HSE06 run on AlV3O9 (C2/c) finished: theoretical band gap = 3.90 eV
r2SCAN run on orthorhombic Zr₃TaRu₄ (Pmmm, #47) finished: theoretical band gap = 0.00 eV
GW (G0W0 from r2SCAN) run on tetragonal Al₂SbAs (I4̄2d, #122) finished: theoretical band gap = 2.12 eV
HSE06 run on Sr2NiPt4Si3 (P-4m2) finished: theoretical band gap = 0.00 eV
r2SCAN run on orthorhombic Nb₂PdAu (Cmmm, #65) finished: theoretical band gap = 0.00 eV
r2SCAN run on MnRhZnGa (F-43m) finished: theoretical band gap = 0.00 eV
HSE06 run on RbHg2TcBr8 (P-1) finished: theoretical band gap = 1.57 eV
r2SCAN run on monoclinic Y₃RhPt (P2₁/c, #14) finished: theoretical band gap = 0.00 eV
HSE06 run on Sc2CF2 (P-3m1) finished: theoretical band gap = 1.85 eV
HSE06 run on Fe(N2H4)(PO4) (Pccn) finished: theoretical band gap = 3.41 eV
HSE06 run on monoclinic Ag₂Al₂TeSe₃ (C2, #5) finished: theoretical band gap = 2.20 eV
r2SCAN run on SrMg6Ag6 (Immm) finished: theoretical band gap = 0.00 eV
HSE06 run on triclinic RbGe₂VCl₈ (P1̄, #2) finished: theoretical band gap = 2.38 eV
r2SCAN run on Co5Zn2GeB2 (P4/mbm) finished: theoretical band gap = 0.00 eV
r2SCAN run on CdP2O6 (C2/c) finished: theoretical band gap = 4.93 eV
HSE06 run on tetragonal CaAu₂S₂ (I4₁/amd, #141) finished: theoretical band gap = 2.08 eV
r2SCAN run on cubic Ra₂MgRuO₆ (Fm3̄m, #225) finished: theoretical band gap = 0.00 eV
HSE06 run on monoclinic C₁₀H₁₀N₂O₃ (P2₁, #4) finished: theoretical band gap = 4.64 eV
r2SCAN+rVV10 run on monoclinic RbMgSbS₃ (P2₁/m, #11) finished: theoretical band gap = 1.95 eV
HSE06 run on monoclinic K₂TlFeF₆ (P2₁/c, #14) finished: theoretical band gap = 4.17 eV
HSE06 run on rhombohedral CaTi(BO₃)₂ (R3̄, #148) finished: theoretical band gap = 4.91 eV
HSE06 run on MnF5 (P21) finished: theoretical band gap = 2.19 eV
HSE06 run on trigonal KCoTeO₆ (P312, #149) finished: theoretical band gap = 2.18 eV
HSE06 run on tetragonal LaTe₂O₅Br (I4/mmm, #139) finished: theoretical band gap = 3.47 eV
HSE06 run on cubic Pa₂Co₆C (Fm3̄m, #225) finished: theoretical band gap = 0.00 eV
HSE06 run on monoclinic CuInTiSe₃ (P2₁/m, #11) finished: theoretical band gap = 0.27 eV
HSE06 run on CsYbBr3 (Pm-3m) finished: theoretical band gap = 2.99 eV
r2SCAN+rVV10 run on orthorhombic Cs₂MnNbSe₄ (Fddd, #70) finished: theoretical band gap = 0.46 eV
r2SCAN run on Y2Ru3Si5 (Ibam) finished: theoretical band gap = 0.00 eV
r2SCAN run on La2Pd2Ga (C2/m) finished: theoretical band gap = 0.00 eV
HSE06 run on BaMg5Bi4 (P-3m1) finished: theoretical band gap = 0.59 eV
HSE06 run on tetragonal Rb₂V₄O₉ (P4₂/m, #84) finished: theoretical band gap = 3.80 eV